[LDA] Zr8Ni2AlGa (P422, no. 89): density of states N(E) averaged over approximately E_F ± 0.4 eV = 1.308 states/eV per atom
[HSE06] TiNbCN (I41md, no. 109), Mo_Nb, substitution level 1/8: density of states N(E) averaged over approximately E_F ± 0.4 eV = 0.267 states/eV per atom
[r²SCAN] PdAl2 (Fm-3m, no. 225), W_Pd, substitution level 1/16 (remark: doubtful): density of states N(E) averaged over approximately E_F ± 0.4 eV = 0.359 states/eV per atom
[PBEsol] Y8Te (P-62m), Lu substituting for Y (12-fold site), 1 in 24: density of states N(E) averaged over approximately E_F ± 0.4 eV = 1.262 states/eV per atom